Computed values

DFT-LDA run on SrCdAsI [R-3m] (remark: without LO-TO splitting) finished: ω_max(Γ) = 188 cm⁻¹